First-principles data

[PBEsol against the same mixture relaxed again] GeN2Th2 (space group I4/mmm, No. 139), compare: mixture: energy above the competing phase assemblage at the GGA-PBEsol level = 95 meV per atom
[PBEsol against the same mixture relaxed again] ClMg2N (space group R-3m, No. 166), compare: mixture: energy above the competing phase assemblage at the GGA-PBEsol level = -8 meV per atom
[PBEsol against the same mixture relaxed again] CuFe2Ge2 (space group Pmma, No. 51), compare: mixture: energy above the competing phase assemblage at the GGA-PBEsol level = -97 meV per atom
[PBEsol against the same mixture relaxed again] CeRh4Y (space group F-43m, No. 216), compare: mixture: energy above the competing phase assemblage at the GGA-PBEsol level = 14 meV per atom
[PBEsol against the same mixture relaxed again] CuMg4Pt (space group I422, No. 97), compare: mixture: energy above the competing phase assemblage at the GGA-PBEsol level = 15 meV per atom